Calculations on Sc₂ZrN₃ (scandium zirconium nitride) (Immm) with r2SCAN yield a γ (most stable face and termination) of 1.47 J/m^2 and a work function of the most stable termination of the lowest-energy surface of 2.10 eV.
Calculations on a (110)-oriented surface of BaGeN₂ (I4̄2d) with r2SCAN+rVV10 yield an ionisation energy of 3.61 eV.
Calculations on Nd₂ZnO₄ (neodymium zinc oxide) (P4₂/ncm) (start: r²SCAN) with GW (G0W0@r2SCAN) (remark: 4f levels left out) yield a theoretical electronic band gap of 3.56 eV.
With r2SCAN, we obtain for Nb₂Fe₂CoSi (niobium iron cobalt silicide) (Cmcm) a modulus of rigidity of 106 GPa and a modulus of elasticity of 268 GPa.
Calculations on CsLi₄AlAs₂S (Cmce) with HSE06 yield a theoretical min. direct gap of 2.08 eV and a theoretical band-gap energy (incl. SOC) of 1.99 eV.
With r2SCAN, we obtain for Nd₇ThRu₈O₂₄ (neodymium thorium ruthenium oxide) (Pmm2) a mean atomic volume of 12.0 Å^3/atom.
Calculations on a (101)-oriented surface of BaAuH (barium gold hydride) (P4/nmm) with r2SCAN yield an ionisation energy of 3.79 eV.
Calculations on CsSc₁₁Te₈Se₈ (R3̄m) with r2SCAN+rVV10 yield a mean atomic volume of 30.4 Å^3/atom.
With the study of a defect (r2SCAN+rVV10, against HSE06's band edges), we obtain for a hydrogen interstitial defect (Hᵢ) in NaInTe₂ (sodium indium telluride) (I4/mcm) a defect formation energy for a midgap Fermi level, minimized over the allowed atomic chemical potentials of 1.48 eV.
Calculations on KMg₄P₃ (potassium magnesium phosphide) (P4/mmm) with r2SCAN yield a total magnetic moment per atom of 0.00 μB per atom.
With r2SCAN+U, we obtain for PtTi₅O₁₂ (platinum titanium oxide) (Pnc2) a modulus of rigidity of 98 GPa and a modulus of elasticity of 258 GPa.
With r2SCAN, we obtain for HfMnHg (P4/nmm) a largest atom-resolved magnetic moment of 3.56 Bohr magnetons, a saturation magnetic polarisation J_s of 0.00 T, an absolute DOS spin polarization at E_F of 0.00 % and an energy by which FM order is favored over the best competing order of -216.9 meV per magnetic atom.
With r2SCAN, we obtain for Ti₂W₇N₁₀ (titanium tungsten nitride) (I4/mmm) a total magnetic moment per atom of 0.00 μB per atom.
With r2SCAN, we obtain for intermetallic Lu₄Co₆NiGa (R3̄m) (remark: the magnetic order is undecided) a total magnetic moment per atom of 0.00 μB per atom.
With r2SCAN, we obtain for a (331)-oriented surface of intermetallic Pd₇Al (Fm3̄m) a surface energy σ of 1.71 J/m^2.
With r2SCAN, we obtain for Mg₄HgS₅ (magnesium mercury sulfide) (R3m) (remark: no self-trapped carrier was found) an energy gain upon hole self-trapping of 0.00 eV.
With r2SCAN+rVV10, with faces that a learned potential relaxed and DFT didn't, we obtain for Rb₂LiNbTe₄ (rubidium lithium niobium telluride) (Fddd) an E_f (5 nm NP, from slabs relaxed by MLIP, not DFT) of -0.872 eV/atom.
Calculations on zinc-site lithium (Li_Zn) in CdZn₂O₃ (cadmium zinc oxide) (R3m) with the study of a defect (r2SCAN+rVV10, against HSE06's band edges) yield a dopant formation energy at mid-gap of 0.39 eV.
Calculations on K₃GaV₂O₈ (potassium gallium vanadium oxide) (C2) with r2SCAN yield a ΔE_f of -2.40 eV/atom.
With r2SCAN, we obtain for BiAuO₂ (bismuth gold oxide) (C2/c) a total magnetic moment per atom of 0.00 μB per atom.
Calculations on ScB₂C₂ (Pbam) with r2SCAN yield a ΔE_f of -0.54 eV/atom.
With r2SCAN, we obtain for intermetallic WCo₅NiAl (P4/mmm) a mean atomic volume of 11.5 Å^3/atom.
As measured, Fe2O3 (R-3c) has a formation enthalpy of -825.5 kJ/mol, or -1.711 eV/atom (298 K). With HSE06, we obtain for Fe2O3 (Imm2) a ΔE_f of -1.68 eV/atom.
With an optimally tuned hybrid with spin-orbit coupling, we obtain for Rb₂TiO₃ (rubidium titanium oxide) (Cmce) a theoretical electronic band gap of 6.87 eV.
With HSE06, we obtain for Ca₂Zr₃O₈ (calcium zirconium oxide) (P1̄) a mean atomic volume of 13.5 Å^3/atom.
Calculations on KTl₃UO₅ (potassium thallium uranium oxide) (Cm) with r2SCAN yield a total magnetic moment per atom of 0.00 μB per atom.
With r2SCAN, we obtain for Al₄Si₃₃C₃₆ (P3m1) a total magnetic moment per atom of 0.00 μB per atom.
With r2SCAN+rVV10, we obtain for RaTe (radium telluride) (Pm3̄m) a mean atomic volume of 40.0 Å^3/atom.
Calculations on Na₂ScRhSi₄O₁₂ (P2/c) with r2SCAN yield a K_0 of 121 GPa.
With HSE06, we obtain for GaAlGeO₅ (Pnma) a ΔE_f of -2.16 eV/atom.
With r2SCAN+rVV10, we obtain for Ba₃BiO (barium bismuth oxide) (Pm3̄m) a K_0 of 43 GPa.
Calculations on Ba₁₂Lu₂₂AgScO₄₈ (P1) with r2SCAN yield a total magnetic moment per atom of 0.00 μB per atom.